Crystal & Symmetry & Theory & Resistivity–mean free path product along the worst axis [×10⁻¹⁶ Ω m²] \\
\hline
magnesium iridium aluminum silicide Mg₄Ir₂AlSi & P6̄m2, hexagonal & DFT-r2SCAN & 54.2 \\
intermetallic Zr₄Ni & P1̄, triclinic & DFT-r2SCAN & 26.3 \\